Simulation summary

Task: estimate the RPBE//r2SCAN+rVV10 result for the removal of one surface atom as PtBr2(g) on Br-covered Pt(111) at a coverage of 3.7 Br atoms/nm², starting from the clean surface (cell area 0.80 nm²) (remark: not checked against measurements; an upper bound; r2SCAN+rVV10's magnetism here may be an artefact).
Answer: removal energy of the most easily removed site found, with surface species providing any ligands 3.24 eV

Task: estimate the HSE06 ΔSCF on r2SCAN+rVV10 geometries result for an N atom (in C6H19GaN3; bonded to 2 C and Ga) of reacted Ga(NMe2)3 (turned into C6H19GaN3 (with H from the slab, on O)) on α-cristobalite SiO$_{2}$ (101) with silanol number α$_{OH}$ = 4.9 nm⁻² (single silanols) (adsorption density 0.61 nm⁻²) (remark: its lab check passed, but had no case like this; other products may be lower).
Answer: N 1s core-electron binding energy (CEBE) from the adsorbate-free substrate's vacuum level on a scale anchored to one measured line 403.56 eV

Task: estimate the B2GP-PLYP-D3(BJ)//ωB97X-D3(BJ) result for gas-phase negative ion formation via e⁻ + PtF$_{4}$ → PtF$_{3}$⁻ + F (remark: not checked against measurements).
Answer: 0 K thermochemical threshold energy -0.90 eV

Q: What does HSE06 on r2SCAN+rVV10 geometries give for La-substituted wurtzite GaN (16.7% cation-site substitution) ((0001) layer biaxially strained by +2%, one Ga$_{40}$La$_{8}$N$_{48}$ quasirandom cell, no configurational averaging) (remark: this method missed its lab check)?
A: The theoretical band gap (counting any defect levels) is 2.47 eV.

Q: What does r2SCAN+rVV10 give for cerium-doped Hf$_{0.5}$Zr$_{0.5}$O$_{2}$, orthorhombic, space group Pbcn (No. 60), 6.25% cation-site doping (coherent with the (111) plane of the polar phase at +2% biaxial strain, in its own most stable orientation, one SQS supercell (Hf$_{15}$Zr$_{15}$Ce$_{2}$O$_{64}$))?
A: The effective coordination number of Ce is 6.1, the average bond length of Ce is 2.260 angstrom, the effective coordination number of Hf is 5.8, the average bond length of Hf is 2.097 angstrom, the effective coordination number of Zr is 5.8 and the average bond length of Zr is 2.108 angstrom.

Task: estimate the LDA on r2SCAN+rVV10 geometries result for a shorted MIM structure with TiC(001) plates and a (001)-oriented P4mm BaTiO$_{3}$ insulator (16 cation planes thick, ending in TiO2 below and BaO above, rock-salt TiC strained to fit the film, abrupt single-domain model, polarized away from the top interface) (remark: not checked against measurements; the electrode is strained by up to 8.2%; sensitive to the k-mesh; carriers spilled into the film in r2SCAN+rVV10, so barriers and fields reflect a pinned band edge, not the interface).
Answer: normal component of the electric field within the film (negative if directed against the polarisation) 0.1 MV/cm

Task: estimate the HISS result for an interstitial H2O (molecular or as 2 OH) in a-In-Ga-Zn-O with In:Ga:Zn = 3:1:2 (remark: a learned potential made the glass; not checked against measurements, and a related check on crystals missed).
Answer: standard deviation over sites beside voids of the energy as two hydroxyls less that as the whole molecule 0.55 eV

Q: What does PBE0-D3(BJ)//ωB97X-D3(BJ) give for the gas-phase dissociative ionization e⁻ + RuMeF2 → RuMeF⁺ + F + 2 e⁻ (remark: not checked against measurements)?
A: The 0 K thermochemical threshold energy is 13.03 eV.

Task: estimate the HSE06-D3(BJ)//r2SCAN+rVV10 result for the reaction Hf* + F* + HNMe2(g) → Hf(NMe2)* + HF(g) at a top Hf atom (originally bonded to already come out onto the surface, 6.3 Å from its site, and has 6 F) on fluorinated monoclinic HfO2(-111), with 18.3 F per nm² (in a rebuilt form of the surface, 1.31 nm² cell) (remark: not checked against measurements; the surface has many rebuilt forms, and lower ones may exist; the surface is metastable, as it has a lower form).
Answer: reaction energy ΔE for taking up the ligand 0.85 eV

Q: What does B2GP-PLYP-D3(BJ)//ωB97X-D3(BJ) give for the gas-phase dissociation Rh(EtCp)(CO) → Rh(CO) + EtCp (remark: not checked against measurements; a ground state's spin is unsure)?
A: The bond dissociation energy at 0 K is 3.26 eV.

Task: estimate the HSE06 on r2SCAN geometries result for an O atom (bonded to 1 In, 1 Ga and 1 Zn; 3.32 Å from the defect) at an O vacancy holding one H (charge -1; as H on metal; the missing O was bonded to 2 In and 2 Zn; nearest metals In at 1.7 Å, Zn at 1.8 Å, In at 2.1 Å, Zn at 2.3 Å and Ga at 3.4 Å) in low-density a-InGaZnO$_{4}$ model with ρ = 5.24 g·cm⁻³ (remark: such values missed their lab check; a learned potential made the glass; it may ionize in a larger cell; metals trap two of the electrons, and in HSE06 such forms are almost never as stable as charge +1).
Answer: ¹⁷O NMR quadrupolar coupling parameter C_Q -5.11 MHz

Task: estimate the transition-state theory on rev-vdW-DF2//r2SCAN+rVV10 result for the reaction C4H9* + NH3 → C4H10 + NH2* at a full inhibitor layer of butanethiol (bound by BuSH → C4H9* + S* + ½ H2; 2.7 per nm²) on W(110) (clean surface) (1.48 nm² periodic slab, gas held at 10 Pa) (remark: r2SCAN+rVV10 missed its lab check on layers' densities and losses).
Answer: decadic logarithm of the reverse reaction rate constant, k in s⁻¹, at 250 °C -4.0, Arrhenius activation energy for product desorption into the gas phase at 250 °C 0.35 eV, 250 °C desorption rate constant of the gaseous product, as log10(k/s⁻¹) 12.2 and log10 of the probability of reaction per gas-surface collision at 250 °C -9.2